crystal & symmetry & case & experiment & theory & remark & result \\
\hline
Co$_2$Ni$_3$Al$_3$ & Amm2, No. 38 & 10 GPa & - & DFT-PBEsol & - & volume 11 Å3/atom \\
Sc$_3$BiSeS$_5$ & P2$_1$/m, No. 11 & - & - & DFT-PBEsol & - & enthalpy of formation -1.5 eV atom⁻¹ \\
C$_{14}$H$_9$I & Pnma, No. 62 & 3 GPa & - & r2SCAN+D3(BJ) & doubtful & orientationally averaged effective hole mass (harmonic average) 2.076 m0 \\
ordered ZnSe$_{0.2}$Te$_{0.8}$ & Cm, No. 8 & uniaxially strained by +2% along [001] & - & DFT-PBEsol & - & calculated direct band gap 0.975 eV \\
LiNi$_3$C & Pm-3m, No. 221 & - & - & DFT-PBEsol & - & K$_0$ 181 GPa \\
Hf$_5$C$_4$As & Immm, No. 71 & - & - & DFT-r2SCAN & - & K$_0$ 208 GPa \\
Ni & Fm-3m, No. 225 & (110) in-plane biaxial strain of +1.5%, no out-of-plane cell relaxation & unstrained Ni (Fm-3m): saturation moment per atom 0.606 μB (extrapolated to 0 K) & OFR2 & - & magnetization M 0.7 μB per atom \\
kotulskite (PdTe) & P6$_3$/mmc, No. 194 & [1-100], [0001] shear strain component = +0.75% & - & SevenNet-0 (machine-learned potential) & - & energy relative to the unstrained structure 0.042 meV per atom; τ$_{shear}$ 0.082 GPa \\
MoP$_2$ & Cmc2$_1$, No. 36 & 6 GPa & - & DFT (LDA) & - & electronic DOS in a window of about ±0.2 eV centered on the Fermi energy 0.157 states/eV per atom \\
WCu$_5$ & Amm2, No. 38 & (100) biaxial strain, ε = -1.5% & - & EV93 & - & electronic DOS in a window of about ±0.2 eV centered on the Fermi energy 0.532 states/eV per atom \\
TaCoRu & P6$_3$/mmc, No. 194 & - & - & DFT-HSE06 & - & lowest Γ-point phonon frequency excluding acoustic modes (imaginary reported as negative) 96.88 cm^-1 \\
NaCaIrH$_6$ & P4/nmm, No. 129 & (001) biaxial strain, ε = +1.6% & - & DD-RSH-CAM & - & calculated direct band gap 6.219 eV \\